compound, case, functional, remark, result
tBuNH2 adsorbed on α-quartz SiO2(0001) with 9.7 geminal silanols per nm², "coverage 0.70 per nm², intact", r²SCAN+rVV10, -, "shortest O-H···N hydrogen bond length, from surface H to acceptor N 1.44 Å; largest change in carbon-nitrogen bond length on adsorption 0.015 Å"
acetylacetone (enol) adsorbed on amorphous Si3N4 with 4.3 NH2 and 4.3 NH per nm², "coverage 0.86 per nm², intact", r²SCAN+rVV10, "one small patch, and a learned potential made the glass; the surface is metastable, as it has a lower form", "shortest N-H···O hydrogen bond length, from surface H to acceptor O 2.20 Å"
"tBuNH2 adsorbed on Si(100)-(2×1), with one OH and one H on each dimer, and every OH on the same side of the row", "coverage 0.85 per nm², intact", r²SCAN+rVV10, -, "shortest O-H···N hydrogen bond length, from surface H to acceptor N 1.57 Å; largest change in carbon-nitrogen bond length on adsorption 0.011 Å"
phenol adsorbed on amorphous Al2O3 with 7.2 OH per nm², "coverage 0.90 per nm², intact", r²SCAN+rVV10, "one small patch, and a learned potential made the glass; the surface is metastable, as it has a lower form", "shortest H···O hydrogen-bond distance in O-H···O, adsorbate as donor 1.68 Å; largest change in oxygen-hydrogen bond length on adsorption 0.039 Å"